Computed values

At the PBEsol on HSE06 geometries level, B on Al's site next to O on N's site in wurtzite AlN (P63mc) (charge 0, spin 1/2, about Cs symmetry, nucleus: N with 1 B at 1.59 Å and 3 Al at 1.92 Å, 1.59 Å from the atom with the most spin, mean of 2 alike) shows an isotropic ¹⁴N hfcc of 12.5 MHz, a ¹⁴N anisotropic hyperfine constant b (A∥ = a + 2b) of 2.18 MHz, a ¹⁴N quadrupole coupling constant e²qQ/h of 1.34 MHz and a Voronoi spin population of the atom of 0.051 electrons.